First-principles data

BEEF-vdW gives IrCo4Pt (C2) an electronic density of states near the Fermi level (within about 0.4 eV) of 1.225 states/eV per atom, a degree of spin polarisation around EF of -40.83 % and a largest atomic spin magnetic moment of 1.789 Bohr magnetons.

DFT-PBEsol gives a neutral Va(Sn) center in Sr4Sn2Bi5 (P-1) (supercell of 33 atoms) an electronic density of states near the Fermi level (within about 0.4 eV) of 0.471 states/eV per atom.

DFT-r2SCAN gives a Se(P) center in Ba2ScP2 (C2/c) (substituted fraction x = 1/12) an electronic density of states near the Fermi level (within about 0.4 eV) of 0.619 states/eV per atom.

DFT-PBEsol gives a N(C) center (next to 6 Ti) in Ti3TaC2As2 (P3m1) (substituted fraction x = 1/8) an electronic density of states near the Fermi level (within about 0.4 eV) of 0.434 states/eV per atom.

DFT-PBEsol predicts that a Na(Sr) center in SrZnF5 (C2/c) (substituted fraction x = 1/4) (remark: doubtful: the average over energy may be far from the value at the Fermi level itself, and can even change the other way) has an electronic density of states near the Fermi level (within about 0.4 eV) of 0.952 states/eV per atom.

optB86b-vdW gives a Pb(La) center in LTO La2NiO4 (x_Pb = 25%) an electronic density of states near the Fermi level (within about 0.4 eV) of 0.221 states/eV per atom, a degree of spin polarisation around EF of -3.88 %, a M_tot per cell of 1.824 Bohr magnetons and a largest atomic spin magnetic moment of 0.754 Bohr magnetons.

DFT-HSE06 gives a Zr(Cu) center in dicalcium cuprate (Immm) (x_Zr = 20%) an electronic density of states near the Fermi level (within about 0.4 eV) of 0.126 states/eV per atom.

MS-PBEl gives ScZrIrAg (F-43m) an electronic density of states near the Fermi level (within about 0.4 eV) of 0.699 states/eV per atom.

DFT-HSE06 gives NbW2MoTe8 (P3m1) an electronic density of states near the Fermi level (within about 0.4 eV) of 0.239 states/eV per atom.

AM05 gives a Ta(Co) center in cobalt distannide (I4/mcm) (substituted fraction x = 1/8) an electronic density of states near the Fermi level (within about 0.4 eV) of 0.585 states/eV per atom.

DFT-PBEsol gives Ir5Co7 (Pmm2) an electronic density of states near the Fermi level (within about 0.4 eV) of 1.177 states/eV per atom, a degree of spin polarisation around EF of -6.66 % and a largest atomic spin magnetic moment of 1.804 Bohr magnetons.

vdW-DF3-opt1 predicts that a Zr(Sc) center in Sc3Pt3CuGe2 (P31m) (substituted fraction x = 1/9) has an electronic density of states near the Fermi level (within about 0.4 eV) of 0.554 states/eV per atom.

DFT-PBEsol gives a neutral P(Cu) center (next to 10 Cu and 2 P) in Cu7P (Fm-3m) (supercell of 32 atoms) an electronic density of states near the Fermi level (within about 0.4 eV) of 0.314 states/eV per atom.

DFT-HSE06 gives Sc20TaGe11 (Amm2) an electronic density of states near the Fermi level (within about 0.4 eV) of 0.468 states/eV per atom.

DFT-r2SCAN predicts that a neutral Au vacancy in Ba2AuCu (Amm2) (24-atom cell) has an electronic density of states near the Fermi level (within about 0.4 eV) of 0.749 states/eV per atom.

DFT-PBEsol gives LaRh2ZnSi (P4/nmm) an electronic density of states near the Fermi level (within about 0.4 eV) of 0.438 states/eV per atom.

DFT (LDA) gives ZrTiVN3 (P3m1) an electronic density of states near the Fermi level (within about 0.4 eV) of 0.571 states/eV per atom.

DFT-PBEsol predicts that VC (P-6m2) has an electronic density of states near the Fermi level (within about 0.4 eV) of 0.777 states/eV per atom, a degree of spin polarisation around EF of -3.11 % and a largest atomic spin magnetic moment of 0.485 Bohr magnetons.

DFT-PBEsol predicts that a Mo(W) center in TaWSe4 (P-6m2) (substituted fraction x = 1/4) has an electronic density of states near the Fermi level (within about 0.4 eV) of 0.379 states/eV per atom.

SOGGA gives a neutral Rh vacancy in Ca2RhPt3 (R-3m) (24-atom cell) an electronic density of states near the Fermi level (within about 0.4 eV) of 0.566 states/eV per atom.

DFT (LDA) predicts that a neutral Rh vacancy in RhAu2Bi4 (C2/m) (28-atom cell) has an electronic density of states near the Fermi level (within about 0.4 eV) of 0.479 states/eV per atom.

N12 gives an As(Al) center in antiperovskite Ti3AlC (x_As = 14.3%) an electronic density of states near the Fermi level (within about 0.4 eV) of 0.767 states/eV per atom.

HSE12s gives a neutral Ti(Fe) center in TiFe3C (Pm-3m) (supercell of 35 atoms) an electronic density of states near the Fermi level (within about 0.4 eV) of 0.060 states/eV per atom.

DFT-HSE06 predicts that a C(N) center in Hf6NO (R-3) (substituted fraction x = 1/4) has an electronic density of states near the Fermi level (within about 0.4 eV) of 0.375 states/eV per atom.